Calculated properties

[PBEsol] ZnHgIn2F10 [P-1]: formation energy per atom = -2.16 eV atom⁻¹
[optB86b-vdW] cubic TiNiCuAl [#216]: lowest optical phonon frequency at Γ (imaginary shown as negative) = 134.4 cm⁻¹